Crystal	Space group	Method	V/N [Å^3/atom]
hexagonal WSn$_2$Se$_2$	No. 194	rev-vdW-DF2	25.1
cubic SnMgCs$_2$Cl$_6$	No. 225	r²SCAN	30.1